Calculated properties

DFT (r2SCAN) gives KIn4 (I4/mmm) a volume of 30 Å³ per atom.